Computed values

According to DFT-r2SCAN, rhombohedral SrThB4C2 (R-3m) has a B_0 of 132 GPa.
According to r2SCAN+rVV10, orthorhombic sodium tantalum telluride (Na3TaTe4) (Pmn21) has a B_0 of 16 GPa.
At the DFT-r2SCAN level, monoclinic barium scandium sulfide (BaSc31S32) (Pm) shows a B_0 of 57 GPa.
At the DFT-r2SCAN level, PtTiO4 (Cmmm) shows a B_0 of 255 GPa.
According to DFT-PBEsol, tetragonal ruthenium tantalum antimonide (Ru2TaSb) (I4/mmm) has a B_0 of 246 GPa.
According to DFT-r2SCAN, monoclinic manganese titanium oxide (MnTi2O6) (P21/c) has a B_0 of 235 GPa.
At the r2SCAN+rVV10 level, tetragonal sodium aluminum germanide (NaAl5Ge) (P4/nmm) shows a B_0 of 62 GPa.
According to DFT-r2SCAN, Dy2Co2Sn (Immm) has a B_0 of 86 GPa.